Computed values

According to r2SCAN (on a learned potential's structures, which DFT didn't relax again where its forces were small, with any size correction from that potential's own relaxations), LaF3 (Pnma) (ion: F, by: vacancy, directions: 3) (remark: here with no correction for the supercell's size) has a 3D F vacancy migration barrier of 0.18 eV.
At the r2SCAN (on a learned potential's structures, which DFT didn't relax again where its forces were small, with any size correction from that potential's own relaxations) level, silver nickel fluoride (AgNiF3) (Pnma) (ion: F, by: vacancy, directions: 3) shows a 3D F vacancy migration barrier of 0.57 eV.